First-principles data

Compound, Symmetry, System, Theory, Result
AlTa3C2, "P63/mmc, no. 194", "Hg_Al center, 25% Hg doping", DFT (LDA), density of states within about 0.4 eV of the Fermi level 0.310 states/eV per atom
V5Se4, "I4/m, no. 87", -, DFT-r2SCAN, density of states within about 0.4 eV of the Fermi level 0.714 states/eV per atom
L12 TiPt3, Pm-3m, "Zr substituting for Pt, 3.7% Zr", DFT-PBEsol, density of states within about 0.4 eV of the Fermi level 0.630 states/eV per atom
AgNiTe2, R-3m, "Mg substituting for Ag, 1 in 7", r²SCAN+rVV10, density of states within about 0.4 eV of the Fermi level 0.547 states/eV per atom
ordered CaZn2Ge0.5Si1.5, "C222, no. 21", "In_Si center (5-fold site), site fraction 1/9", DFT-PBEsol, density of states within about 0.4 eV of the Fermi level 0.209 states/eV per atom
Sn3SrBa4O12, "Im-3m, no. 229", "neutral H_i center, 40-atom simulation cell", MS1, density of states within about 0.4 eV of the Fermi level 0.730 states/eV per atom
MnFe4, R-3m, -, optPBE-vdW, density of states within about 0.4 eV of the Fermi level 1.148 states/eV per atom; spin polarisation near the Fermi level 39.19 %; largest spin moment on one atom 1.998 μB
BiY2O2, "I4/mmm, no. 139", "Ge_Bi center, site fraction 1/5", DFT-r2SCAN, density of states within about 0.4 eV of the Fermi level 0.151 states/eV per atom
SnV2TaS8, "P2/m, no. 10", "Ga_V center (site 2 of 2), site fraction 1/4", rVV10, density of states within about 0.4 eV of the Fermi level 0.431 states/eV per atom; spin polarisation near the Fermi level 56.22 %; net spin moment of the cell 3.415 μB; largest spin moment on one atom 1.374 μB
ScNi2Ga, Fm-3m, "neutral Sc vacancy, 32-atom cell", DFT (LDA), density of states within about 0.4 eV of the Fermi level 0.722 states/eV per atom
tantalum disilicide, "P3112, no. 151", "Ru_Si center, site fraction 1/18", MVS, density of states within about 0.4 eV of the Fermi level 0.341 states/eV per atom
ordered Hf0.5Zr0.5SeTe, "P-3m1, no. 164", "neutral Te_Se center (next to 3 Hf), 48-atom simulation cell", optB88-vdW, density of states within about 0.4 eV of the Fermi level 0.201 states/eV per atom
ordered TaW0.5Mo0.5S4, "Imm2, no. 44", "Br_S center (site 4 of 4), site fraction 1/16", DFT-r2SCAN, density of states within about 0.4 eV of the Fermi level 0.384 states/eV per atom
Zn4CaSi3, "P4/mmm, no. 123", "neutral Si_i center, 32-atom simulation cell", DFT-HSE06, density of states within about 0.4 eV of the Fermi level 0.177 states/eV per atom
Zn8Cu3Ca3, "C2/m, no. 12", "neutral Vac_Cu center (4-fold site), 28-atom simulation cell", v2-sregTM, density of states within about 0.4 eV of the Fermi level 0.411 states/eV per atom
La2Pd4InAl3, C222, -, DFT-PBEsol, density of states within about 0.4 eV of the Fermi level 0.681 states/eV per atom